At the harmonic transition-state theory on rev-vdW-DF2 level, Al(C₂H₅)₂(CH₃O)(ads) → Al(C₂H₅)₂(ads) + CH₃O(ads) on Al-terminated ZrAl3-type ZrAl₃(110) (remark: this method missed its lab check on barriers; a reactant or product has no intact minimum) shows a log10 k_fwd (s⁻¹) at 200 °C of 7.3, a log10 k_fwd (s⁻¹) at 300 °C of 8.2, a log10 k_fwd (s⁻¹) at 400 °C of 8.9 and a base-10 logarithm of the reactive sticking coefficient at 300 °C of 0.0.
At the harmonic transition-state theory on optB88-vdW//rev-vdW-DF2 level, the SiH₃Cl* → SiH₂Cl* + H* step on PtSi(011) with Si termination, axes b < a < c, and 5.1 F per nm² preadsorbed (in-plane cell area 1.58 nm²) (remark: the same calculation in rev-vdW-DF2 missed its lab check on clean surfaces' barriers) shows a log10 k_fwd (s⁻¹) at 200 °C of 4.7, a log10 k_fwd (s⁻¹) at 300 °C of 6.1 and a log10 k_fwd (s⁻¹) at 400 °C of 7.1.
At the harmonic transition-state theory on optB88-vdW//rev-vdW-DF2 level, the elementary step Ir(cyclo[CCHCHCHCH])(CH₂CHCHCH₂)(ads) → Ir(CH₂CHCHCH₂)(ads) + cyclo[CCHCHCHCH](ads) on the Ir(100) surface (remark: the same calculation in rev-vdW-DF2 missed its lab check on barriers; an adsorbate's ring lies on the surface, and has nearly left its metal) shows a log10 k_fwd (s⁻¹) at 200 °C of 5.4, a log10 k_fwd (s⁻¹) at 300 °C of 6.7 and a log10 k_fwd (s⁻¹) at 400 °C of 7.6.
According to harmonic transition-state theory on rev-vdW-DF2, Mo(NH₃)Cl₃*-to-Mo(HCl)(NH₂)Cl₂* conversion on Mo/N-terminated beta-Mo₂N(001) (remark: this method missed its lab check on barriers; the barrier may be far too high, as the path may not begin at the reactant's lowest pose; only an estimate, as no saddle converged) has a log10 k_fwd (s⁻¹) at 300 °C of 0.0.
According to harmonic transition-state theory on rev-vdW-DF2, the surface dissociation step RuH(PF₃)* + * → Ru(PF₃)* + H* on Al/Ru-terminated RuAl(110) (remark: this method missed its lab check on barriers; a ligand is bound by another atom than usual; the barrier may be far too high, as the path may not begin at the reactant's lowest pose) has a log10 k_fwd (s⁻¹) at 200 °C of 8.2, a log10 k_fwd (s⁻¹) at 300 °C of 9.2 and a log10 k_fwd (s⁻¹) at 400 °C of 9.9.
According to harmonic transition-state theory on optB88-vdW//rev-vdW-DF2, the reaction SiHCl3* → SiHCl2* + Cl* on Si-terminated C54-TiSi2(111) precovered with 4.4 CH3CH(CH3)O per nm² (1.36 nm² cell) (remark: the same calculation in rev-vdW-DF2 missed its lab check on clean surfaces' barriers; the surface itself rearranges; the layer rearranges into a lower form than its reference; the layer has a lower arrangement that the search missed; counts from the reactant's rearranged layer; the search may have missed a lower arrangement of the layer; the barrier may be too low, as DFT didn't follow the whole path; a lower path may have been missed) has a log10 k_fwd (s⁻¹) at 200 °C of -4.1, a log10 k_fwd (s⁻¹) at 300 °C of -1.1 and a log10 k_fwd (s⁻¹) at 400 °C of 1.0.
According to harmonic transition-state theory on r²SCAN+rVV10//rev-vdW-DF2, the reaction HCOOH* → HCO* + OH* on Ru(0001) precovered with 1.9 chd per nm² (1.59 nm² cell, chd: 1,3-cyclohexadiene) (remark: the same calculation in rev-vdW-DF2 missed its lab check on clean surfaces' barriers) has a log10 k_fwd (s⁻¹) at 200 °C of 11.0, a log10 k_fwd (s⁻¹) at 300 °C of 11.3 and a log10 k_fwd (s⁻¹) at 400 °C of 11.4.
At the harmonic transition-state theory on r²SCAN+rVV10//rev-vdW-DF2 level, the surface dissociation step CH₂* + * → CH* + H* on Co/Si-terminated CoSi₂(110) (remark: the same calculation in rev-vdW-DF2 missed its lab check on barriers; a much lower path may exist) shows a log10 k_fwd (s⁻¹) at 200 °C of -0.8, a log10 k_fwd (s⁻¹) at 300 °C of 1.7, a log10 k_fwd (s⁻¹) at 400 °C of 3.4 and a log10 of the reverse reaction rate per site in s⁻¹ at unit coverages and 300 °C of 3.0.
According to harmonic transition-state theory on rev-vdW-DF2, the reaction Mo(PhEt)2* → Mo(cyclo[C(CHCH3)CHCHCHCHCH])(PhEt)* + H* on Mo(321) precovered with 0.6 PhEt per nm² (1.67 nm² cell, PhEt: ethylbenzene) (remark: this method missed its lab check on clean surfaces' barriers; an adsorbate's ring lies on the surface, and has nearly left its metal; may be too fast, as any rise to the separated fragments isn't counted) has a log10 k_fwd (s⁻¹) at 200 °C of 8.0, a log10 k_fwd (s⁻¹) at 300 °C of 8.8 and a log10 k_fwd (s⁻¹) at 400 °C of 9.3.
At the harmonic transition-state theory on optB88-vdW//rev-vdW-DF2 level, the reaction Rh(MeCp)(chd)* → Rh(chd)* + (MeCp)* on Rh(100) (chd: 1,3-cyclohexadiene) (remark: the same calculation in rev-vdW-DF2 missed its lab check on barriers; an adsorbed state has a lower form, perhaps behind a barrier; the path may rise further; only an estimate, as no saddle converged) shows a log10 k_fwd (s⁻¹) at 200 °C of 10.2, a log10 k_fwd (s⁻¹) at 300 °C of 10.5 and a log10 k_fwd (s⁻¹) at 400 °C of 10.8.
At the harmonic transition-state theory on rev-vdW-DF2 level, the reaction SiF2I2* → SiF2I* + I* on Mo/Si-terminated tetragonal MoSi2(110) (remark: this method missed its lab check on barriers) shows a log10 k_fwd (s⁻¹) at 200 °C of 11.8, a log10 k_fwd (s⁻¹) at 300 °C of 11.9, a log10 k_fwd (s⁻¹) at 400 °C of 12.0, a log10 of the reverse reaction rate per site in s⁻¹ at unit coverages and 300 °C of 3.0 and a base-10 logarithm of the reactive sticking coefficient at 300 °C of 0.0.
According to harmonic transition-state theory on RPBE//rev-vdW-DF2, the reaction SiH3N(CH3)2* → N(CH3)2* + SiH3* on Si-terminated NbSi2(10-12) precovered with 13.7 Si per nm² (1.53 nm² cell) (remark: the surface itself rearranges; the layer has a lower arrangement that the search missed) has a log10 k_fwd (s⁻¹) at 200 °C of 6.9, a log10 k_fwd (s⁻¹) at 300 °C of 7.9 and a log10 k_fwd (s⁻¹) at 400 °C of 8.5.